crystal  theory  remark  formation energy of the uncharged defect under tungsten-rich conditions, with hafnium from hexagonal close-packed hafnium and hydrogen from H2 gas [eV]  formation energy of the uncharged defect under sulfur-rich conditions, with hafnium from hexagonal close-packed hafnium and hydrogen from H2 gas [eV]
Hf on W's site beside an adatom of H in free-standing monolayer 2H-WS2  r2SCAN+rVV10  the same atoms are lower as another defect; a lower bound, as the guest's own compounds aren't counted; not checked against measurements  -0.26  -2.80